Computed values

Crystal & Case & Functional & Remark & Energy of the transition state with respect to the neutral site plus free H$_{2}$O [eV] \\
\hline
vacant O site near the interface of SiO$_{2}$ on 4H-SiC (0001) and (000-1) & 1.2 Å into the amorphous SiO2 from interface 2, the C face, (000-1), of 4H-SiC against SiO2, total charge 0, reaction: Si-Si + H2O → Si-OH + H-Si & DFT-r2SCAN & one path at one site in one model; the top is that of the reactants' approach, before the bond breaks; the bond breaks after this top; not checked against measurements & -0.44 \\